Calculated properties

Task: estimate the r2SCAN+rVV10 result for KNa3Be2I8 (space group Pmc21).
Answer: energy of formation -1.13 eV/atom